First-principles data

Compound & Space group & Theory & Result \\
\hline
ScCuH & P4/nmm, tetragonal & r2SCAN meta-GGA & r2SCAN electron-phonon resistivity at 300 K in the lowest-resistivity direction 14.85 micro-ohm cm; resistivity ratio of the least conductive to the most conductive direction at the r2SCAN level 1.22; r2SCAN electron-phonon resistivity at 77 K in the Ziman approximation 2.25 micro-ohm cm; temperature coefficient of resistivity (TCR) due to electron-phonon scattering at 300 K, calculated with r2SCAN 0.384 % per K; r2SCAN Drude scattering time τ at 300 K 14.3 fs; ħω_p (r²SCAN) 4.65 eV \\
LaLu5Ru2Rh2 & P4/mmm, tetragonal & r2SCAN meta-GGA & crystal density 11.05 g/cc; decomposition energy (negative if stable) 24 meV per atom; E_coh 5.54 eV atom⁻¹; N(E_F) 0.60 per eV per atom \\
Si2SBr2 & Cmcm, orthorhombic & r2SCAN+rVV10 & atomic volume 28.1 Å3/atom \\
MoGa3 & I4/mmm & r2SCAN meta-GGA & atomic volume 15.1 Å3/atom \\
BeAs & P4/nmm, tetragonal & r2SCAN+rVV10 & transparency bandwidth above the lowest plasmon energy 0.57 eV; width of the photon-energy interval showing hyperbolic behaviour 2.36 eV; CIELAB chroma C*_ab 4; lightness L* 87; color coordinate a* -1; b* (yellowness/blueness) 3 \\
PbNbNBr4 & C2, monoclinic & HSE06 hybrid DFT & calculated lowest direct bandgap 2.40 eV \\
TiNi2Cu & Pmmn & r2SCAN meta-GGA & E_form -0.33 eV atom⁻¹ \\
β-sodium thioantimonate & - & r2SCAN, averaged at 300 K & average hole effective mass 1.58 mₑ \\